DFT results

Formula	Space group	System	Functional	Remark	Result
carbon (C)	Fd-3m	yttrium substitutional, charge +2, spin 3/2, about C3v symmetry, nucleus: C with 4 C at 1.52 to 1.54 Å, 3.62 Å from the atom with the most spin, mean of 3 alike	PBEsol on HSE06 geometries	the ground state is unsure	¹³C Fermi contact term a 3.58 MHz; ¹³C anisotropic hyperfine parameter b (A∥ = a + 2b) 0.61 MHz; spin-up minus spin-down electron count in the atom's Voronoi cell 0.013 electrons
4H-SiC	P63mc	As on Si's site next to Ti on Si's site, 4H polytype, charge 0, spin 1/2, on the hexagonal site of Si and the quasi-cubic site of Si, about Cs symmetry, nucleus: C with 3 Si at 1.83 to 1.84 Å and 1 Ti at 2.07 Å, 2.07 Å from the atom with the most spin	hybrid DFT (HSE06)	-	¹³C Fermi contact term a -9.70 MHz; ¹³C anisotropic hyperfine parameter b (A∥ = a + 2b) 1.26 MHz; spin-up minus spin-down electron count in the atom's Voronoi cell 0.020 electrons; atomic s spin population ρs (PAW sphere) -0.001 electrons; net p-electron spin within the atom's projector augmented-wave sphere -0.004 electrons